{"formula": "Ti2AgAu", "sg": "Pmma", "xc": "r²SCAN", "ħω_p (intraband, unscreened) [eV]": 3.33, "minimum Drude plasma frequency over polarization directions [eV]": 2.54, "lowest bulk plasmon energy [eV]": 12.17, "plasmonic figure of merit −ε′/ε″ at 633 nm": 0.22, "solar absorptance αs (opaque) [%]": 42, "luminous transmittance T_lum for a 10 nm thin film [%]": 21}
{"formula": "Ir5Ga2Si", "sg": "Pbam", "xc": "r²SCAN", "ħω_p (intraband, unscreened) [eV]": 3.11, "minimum Drude plasma frequency over polarization directions [eV]": 2.37, "solar absorptance αs (opaque) [%]": 43, "luminous transmittance T_lum for a 10 nm thin film [%]": 15, "hyperbolic bandwidth [eV]": 0.00, "mean imaginary dielectric constant ε₂ due to interband transitions at wavelengths of 800 to 2500 nm": 34}
{"formula": "Ti2V2Al", "sg": "I4/mmm", "xc": "r²SCAN", "ħω_p (intraband, unscreened) [eV]": 3.18, "lowest bulk plasmon energy [eV]": 16.82, "solar absorptance αs (opaque) [%]": 43, "luminous transmittance T_lum for a 10 nm thin film [%]": 18, "mean imaginary dielectric constant ε₂ due to interband transitions at wavelengths of 800 to 2500 nm": 34}
{"formula": "BaMg3Pb2", "sg": "C2/m", "xc": "r²SCAN", "ħω_p (intraband, unscreened) [eV]": 2.06, "minimum Drude plasma frequency over polarization directions [eV]": 1.59, "lowest bulk plasmon energy [eV]": 10.29, "solar absorptance αs (opaque) [%]": 45, "luminous transmittance T_lum for a 10 nm thin film [%]": 19, "hyperbolic bandwidth [eV]": 0.00}
{"formula": "Mg3Ta2Al18", "sg": "Fd-3m", "xc": "r²SCAN", "ħω_p (intraband, unscreened) [eV]": 2.50, "lowest bulk plasmon energy [eV]": 16.29, "plasmonic figure of merit −ε′/ε″ at 633 nm": 0.25, "solar absorptance αs (opaque) [%]": 31, "luminous transmittance T_lum for a 10 nm thin film [%]": 12, "mean imaginary dielectric constant ε₂ due to interband transitions at wavelengths of 800 to 2500 nm": 65}
{"formula": "KCuPaS4", "sg": "P21/m", "xc": "r²SCAN", "ħω_p (intraband, unscreened) [eV]": 2.53, "minimum Drude plasma frequency over polarization directions [eV]": 0.06, "lowest bulk plasmon energy [eV]": 15.50, "threshold photon energy ħω_ib for interband absorption [eV]": 0.74, "solar absorptance αs (opaque) [%]": 65, "luminous transmittance T_lum for a 10 nm thin film [%]": 45}
{"formula": "antiperovskite Nd3InN", "xc": "r²SCAN", "ħω_p (intraband, unscreened) [eV]": 3.20, "lowest bulk plasmon energy [eV]": 0.65, "threshold photon energy ħω_ib for interband absorption [eV]": 0.79, "spectral width of the transmission window above the plasmon [eV]": 0.14, "solar absorptance αs (opaque) [%]": 49, "luminous transmittance T_lum for a 10 nm thin film [%]": 22}
{"formula": "Y3Mg2AgAu3", "sg": "Amm2", "xc": "r²SCAN", "ħω_p (intraband, unscreened) [eV]": 4.04, "minimum Drude plasma frequency over polarization directions [eV]": 3.51, "lowest bulk plasmon energy [eV]": 11.74, "plasmonic figure of merit −ε′/ε″ at 633 nm": 0.29, "solar absorptance αs (opaque) [%]": 35, "luminous transmittance T_lum for a 10 nm thin film [%]": 28}
{"formula": "SrPt3O4", "sg": "Pm-3n", "xc": "r²SCAN", "ħω_p (intraband, unscreened) [eV]": 1.70, "solar absorptance αs (opaque) [%]": 59, "luminous transmittance T_lum for a 10 nm thin film [%]": 48, "mean imaginary dielectric constant ε₂ due to interband transitions at wavelengths of 800 to 2500 nm": 16}
{"formula": "Mg2TiRh4Sn", "sg": "P4/mmm", "xc": "r²SCAN", "ħω_p (intraband, unscreened) [eV]": 3.71, "minimum Drude plasma frequency over polarization directions [eV]": 3.33, "lowest bulk plasmon energy [eV]": 15.88, "solar absorptance αs (opaque) [%]": 47, "luminous transmittance T_lum for a 10 nm thin film [%]": 19, "hyperbolic bandwidth [eV]": 0.00}
{"formula": "Nb5Mo4Al", "sg": "P4/mmm", "xc": "r²SCAN", "ħω_p (intraband, unscreened) [eV]": 4.48, "minimum Drude plasma frequency over polarization directions [eV]": 3.30, "lowest bulk plasmon energy [eV]": 15.14, "plasmonic figure of merit −ε′/ε″ at 633 nm": 0.09, "solar absorptance αs (opaque) [%]": 35, "luminous transmittance T_lum for a 10 nm thin film [%]": 15}
{"formula": "Hf4Mn3Ru", "sg": "P4/mmm", "xc": "r²SCAN", "ħω_p (intraband, unscreened) [eV]": 3.46, "minimum Drude plasma frequency over polarization directions [eV]": 2.72, "lowest bulk plasmon energy [eV]": 15.51, "solar absorptance αs (opaque) [%]": 46, "luminous transmittance T_lum for a 10 nm thin film [%]": 23, "hyperbolic bandwidth [eV]": 0.00}